{"formula": "rhombohedral C₃I₃N₃", "sg": "No. 167", "xc": "DD-r2SCANH", "computed lowest direct bandgap [eV]": 5.074}